Simulation summary

[r2SCAN] ZnRu2O6 [P4_2/mnm]: effective mass of electrons = 1.70 mₑ